Relaxed structures from a DFT study of the recoil ejection of N from the surface of initially bare cubic TaN(100), then modified (N replaced by O: 5.2 per nm²)

They can include metastable forms, forms that only their symmetry keeps from distorting, and reference structures, such as a clean host or a free molecule. Many lattices were held, and may come from another functional. Learned potentials proposed many of the starting structures, and made any amorphous part.

A slab (28 N, 4 O and 32 Ta atoms, net moment 3.5 μB), relaxed in r2SCAN with the first 32 atoms held:
64
Lattice="8.7743 0 0 0 8.7743 0 0 0 22.9" pbc="T T F"
N 0 0 2
Ta 2.194 0 2
N 4.387 0 2
Ta 6.581 0 2
Ta 0 2.194 2
N 2.194 2.194 2
Ta 4.387 2.194 2
N 6.581 2.194 2
N 0 4.387 2
Ta 2.194 4.387 2
N 4.387 4.387 2
Ta 6.581 4.387 2
Ta 0 6.581 2
N 2.194 6.581 2
Ta 4.387 6.581 2
N 6.581 6.581 2
Ta 0 0 4.194
N 2.194 0 4.194
Ta 4.387 0 4.194
N 6.581 0 4.194
N 0 2.194 4.194
Ta 2.194 2.194 4.194
N 4.387 2.194 4.194
Ta 6.581 2.194 4.194
Ta 0 4.387 4.194
N 2.194 4.387 4.194
Ta 4.387 4.387 4.194
N 6.581 4.387 4.194
N 0 6.581 4.194
Ta 2.194 6.581 4.194
N 4.387 6.581 4.194
Ta 6.581 6.581 4.194
N 6.591 2.184 6.332
N 4.377 4.397 6.332
N 2.187 6.587 6.337
N 0.006 8.768 6.338
Ta 2.238 0.044 6.391
Ta 0.034 2.221 6.417
Ta 4.365 2.172 6.395
Ta 2.159 4.36 6.417
Ta 6.602 4.409 6.395
Ta 8.73 6.537 6.391
Ta 4.414 6.615 6.417
Ta 6.554 8.74 6.417
Ta 4.413 0.008 8.321
Ta 2.201 2.22 8.322
Ta 8.766 4.361 8.322
Ta 6.555 6.573 8.321
N 2.313 0.119 8.551
N 4.335 2.141 8.631
N 6.633 4.44 8.63
N 8.655 6.462 8.551
N 0.093 2.25 8.679
N 2.101 4.331 8.679
N 4.444 6.674 8.678
N 6.524 8.682 8.679
Ta 1.096 7.679 9.425
Ta 7.85 0.923 9.725
Ta 5.484 3.291 9.671
Ta 3.117 5.658 9.725
O 6.622 2.155 10.666
O 4.346 4.429 10.666
O 2.102 6.679 10.932
O 0.091 8.677 10.933
